Calculated properties

orthorhombic La2HfZrO7 (Imma, #74) | HSE06 (remark: doubtful: it includes the strain energy of another functional's geometry) | E_mix (ref. La2Zr2O7 and La2Hf2O7, both Fd-3m) 0.136 meV atom⁻¹